Computed values

1. yttrium indium oxide Y6In3O2 (space group I4/mmm, tetragonal): hybrid DFT (HSE06) formation energy -1.43 eV per atom
2. B6As5Sb (space group Cm), +1% biaxial strain in the (001) plane: DFT (r2SCAN) volume 14.7 Å³ per atom